Calculated properties

[r2SCAN+rVV10] CaAgTaS4 [Cmcm]: electric field gradient Vzz at Ag = -3.43 ×10²¹ V/m², (Vxx − Vyy)/Vzz at the Ag site = 0.61, electric field gradient Vzz at Ca = 0.70 ×10²¹ V/m², (Vxx − Vyy)/Vzz at the Ca site = 0.45, magnitude of e²qQ/h at the Ca site = 0.688 MHz, position of the highest-frequency peak in the calcium NQR spectrum = 0.144 MHz
[DFT-r2SCAN] Ti3Pt7 [C2/m]: resistivity × MFP, worst axis = 67.6 ×10⁻¹⁶ Ω m²
[r2SCAN+rVV10 shifted to the HSE06 gap] Tl5Se2I [I4/mcm]: long-wavelength refractive index = 3.36, ε∞ = 11.3, real refractive index (589 nm) = 4.27, long-wavelength birefringence = 0.066, birefringence value (Δn) at λ = 589 nm = 0.607, direct optical absorption onset E_onset at 1 μm⁻¹ = 1.18 eV
[DFT-r2SCAN] Ca5Al4 [C2/m]: elastic stiffness constant C44 = 28.2 GPa, elastic stiffness constant C55 = 17.3 GPa, elastic stiffness constant C66 = 27.9 GPa, elastic stiffness constant C15 = -7.0 GPa, elastic stiffness constant C25 = 3.2 GPa, elastic stiffness constant C35 = -10.0 GPa